Calculated properties

According to rev-vdW-DF2, orthorhombic Al2NiSr (Cmcm) has a DOS near EF (about ±0.4 eV) of 0.507 states/eV per atom.
At the LDA level, orthorhombic Pb3S4Sn (Amm2) shows a theoretical largest eigenvalue gap in the neighborhood of the Fermi level of 0.651 eV and a theoretical energy gap between occupied and unoccupied states of 0.651 eV.
At the MACE-MPA-0 (machine-learned potential) level, the (010) surface of monoclinic LiSe4TiV (Cm) (thickness t = 5.2 Å) shows a surface energy per unit area of 0.45 J m-2.
According to vdW-DF-cx, a (11-20) surface slab of GaTiZn (~8 Å thick) has a work function of 4.68 eV.
According to r2SCAN+SOC, the (11-20) surface of Hf2ZnN (R-3m) (4.8 Å film) has a DOS near EF (about ±0.2 eV) of 0.469 states/eV per atom.
At the HSE06 level, the (110) surface of orthorhombic CaSe4Y2 (Imma) (thickness t = 14.5 Å) shows an electron affinity (EA) of 3.39 eV.
According to r2SCAN+rVV10, a sheet of Sb2STe2 (R-3m) (2 layers) has an electron affinity (EA) of 4.31 eV.
According to r2SCAN+D3(BJ), rhombohedral Ba2BiCaO6 (R-3) has a ΔHf of -2.30 eV per atom.
According to PBEsol, monoclinic Co2Ni5Pd (Pm) has a volume of 11.0 Å^3/atom.
At the r²SCAN level, a (110) surface slab of Cs2F6TlV (roughly 13 Å in thickness, outermost F sites occupied by Cl) shows an electron affinity (EA) of 4.37 eV.
According to PET-OMat-S (machine-learned potential), an Ag(Pt) center in tetragonal Pt2Si (1 in every 16 substituted) has an energy of substitution of 1.61 eV.
According to PET-OMat-S (machine-learned potential), a V(Pd)⁰ center (next to 1 Co and 11 Pd) in tetragonal CoPd8 (I4/mmm) (27-atom supercell, Pd-rich conditions) has a defect formation energy of 1.38 eV.